{"compound": "tetragonal (P42/nmc) Hf0.5Zr0.5O2 with Ce on 6.25% of the cation sites", "system": "clamped to the polar phase's (111) plane at 0% biaxial strain, in its own lowest orientation, one quasi-random Hf15Zr15Ce2O64 cell", "method": "r2SCAN+rVV10", "volume per cation site [Å³]": 33.75, "mean in-plane stress (positive if tensile) [GPa]": 0.4}
{"compound": "orthorhombic Pca2_1 ZrO2:Y (6.25% of cation sites) with compensating vacancies on 1.56% and additional uncompensated vacancies on 3.12% of the O sites", "system": "unstressed, one Zr30Y2O61 SQS, uniform polarization inversion, polar → tetragonal → reversed polar", "method": "r2SCAN+rVV10", "volume per cation site (at the transition state) [Å³]": 34.22, "computed band gap (at the transition state) [eV]": 1.04}
{"compound": "rock salt Al0.75Sc0.25N with Lu on 2.08% of the cation sites", "system": "stress-free, one quasi-random Al35Sc12LuN48 cell", "method": "r2SCAN+rVV10", "volume per cation site [Å³]": 18.37}
{"compound": "polar orthorhombic (Pca21) Hf0.5Zr0.5O2 with C on 6.25% of the cation sites", "system": "stress-free, one quasi-random Hf15Zr15C2O64 cell, uniform polarization reversal through the tetragonal structure", "method": "r2SCAN+rVV10", "remark": "the tetragonal structure is distorted", "volume per cation site (at the transition state) [Å³]": 33.65, "computed band gap (at the transition state) [eV]": 4.38}